First-principles data

According to PBE+D3(BJ), InGaS2 (P3m1) has a unit-cell parameter a of 3.729 Å, a lattice constant c of 15.75 Å, a density ρ of 4.354 g cm⁻³, an average distance from each atom to its closest neighbor of 2.445 Å and an average interlayer spacing of 7.875 Å.